Simulation summary

Crystal, Case, Functional, Remark, Lowest of the three Ar vibrational frequencies with host atoms fixed [1/cm], "Ar vibrational frequency (host atoms fixed, middle of three modes) [1/cm]", "Ar vibrational frequency (frozen host, highest of three modes) [1/cm]"
added argon atom in amorphous WN, "in one cell, at the most stable site, with nearby atoms N 2.53, N 2.57, W 2.65, N 2.73, N 2.75, W 2.82, N 2.90, W 3.25 Å away", r²SCAN, a learned potential made the glass, 165, 213, 311